Calculated properties

Q: What does drift-diffusion with the PBEsol/HSE06 barrier give for HfN on 2.5 nm HfO2 and 0.5 nm SiO2, oxygen plane with 3 C, contact plane with 2 Ta and 2 W, second plane with 1 C?
A: The threshold voltage is 0.404 V and the channel charge is 4.54 10¹²/cm².